Task: estimate the DFT (r2SCAN) result for cadmium difluoride (CdF2) in Fm-3m, no. 225 (remark: a coarse k-mesh leaves it low).
Answer: electronic dielectric constant 2.6
Measurements on CdF2 (Fm-3m) find an electronic permittivity of 2.4 (fluorite).